Calculated properties

crystal	case	functional	remark	result
methylated amorphous SiO2 (a model of SiOCH), with 2.8 Si-CH3 and 1.4 OH per nm²	inhibitor layer of dichlorodimethylsilane (bound by SiMe2Cl2 + H* → SiC2H6Cl* + HCl), 1.45 nm² cell	rev-vdW-DF2//r²SCAN+rVV10	r2SCAN+rVV10 missed its lab check on layers' densities and losses; another form might fill its gaps; one patch of a glass that a learned potential made; the slab may have a lower form; this layer may not form	saturated surface coverage, with filling stopped when sites run out or the energy gain per further molecule is more than 0.5 eV below that of the first 0.7 molecules per nm²
amorphous HfO2 with 6.7 OH/nm²	inhibitor layer of methanesulfonic acid (bound by MeSO3H + OH* → CH3SO3* + H2O), 1.19 nm² periodic slab model	r²SCAN+rVV10	this method missed its lab check on layers' densities and losses; one patch of a glass that a learned potential made	saturated surface coverage, with filling stopped when sites run out or the energy gain per further molecule is more than 1.2 eV below that of the first 4.2 molecules per nm²
amorphous Al2O3 with 7.2 OH/nm²	inhibitor layer of butylphosphonic acid (bound by BuPO3H2 + OH* → PC4H10O3* + H2O), 1.11 nm² periodic slab model	rev-vdW-DF2//r²SCAN+rVV10	r2SCAN+rVV10 missed its lab check on layers' densities and losses; one patch of a glass that a learned potential made; the slab has a lower form	saturated surface coverage, with filling stopped when sites run out or the energy gain per further molecule is more than 1.2 eV below that of the first 5.4 molecules per nm²
bare (0001) face of ruthenium	inhibitor layer of 1-hexene (bound by BuCHCH2 → C6H11* + ½ H2), 1.57 nm² periodic slab model	optB88-vdW//r²SCAN+rVV10	r2SCAN+rVV10 missed its lab check on layers' densities and losses; the full layer's count is a toss-up	saturated surface coverage, with filling stopped when sites run out or the energy gain per further molecule is more than 1.6 eV below that of the first 5.1 molecules per nm²
bare Mo(110)	inhibitor layer of diethyl sulfide (bound by Et2S → C2H5S* + C2H5*), 1.54 nm² cell	optB88-vdW//r²SCAN+rVV10	r2SCAN+rVV10 missed its lab check on layers' densities and losses	saturated surface coverage, with filling stopped when sites run out or the energy gain per further molecule is more than 2.1 eV below that of the first 2.6 molecules per nm²
bare (110) face of tungsten	inhibitor layer of hexafluoroacetylacetone (enol) (bound by Hhfac → C5HO2F6* + ½ H2), 1.48 nm² periodic slab model	RPBE//r²SCAN+rVV10	r2SCAN+rVV10 missed its lab check on layers' densities and losses	saturated surface coverage, with filling stopped when sites run out or the energy gain per further molecule is more than 2.0 eV below that of the first 2.0 molecules per nm²
bare TiN(100) surface	inhibitor layer of acetylacetone (enol) (bound by Hacac → C5H7O2* + ½ H2), 1.78 nm² periodic slab model	r²SCAN+rVV10	this method missed its lab check on layers' densities and losses; its electronic state is in doubt	saturated surface coverage, with filling stopped when sites run out or the energy gain per further molecule is more than 1.5 eV below that of the first 3.4 molecules per nm²
bare Cu(111)	inhibitor layer of ethanol (bound by EtOH → C2H5O* + ½ H2), 1.48 nm² cell	RPBE//r²SCAN+rVV10	r2SCAN+rVV10 missed its lab check on layers' densities and losses	saturated surface coverage, with filling stopped when sites run out or the energy gain per further molecule is more than 0.5 eV below that of the first 4.0 molecules per nm²